formula; space group; case; functional; IP [eV]
(1 0 0) Ba4SbTe2Cl surface; I4/mmm, #139; 3.4 Å slab; DFT (PBEsol); 3.03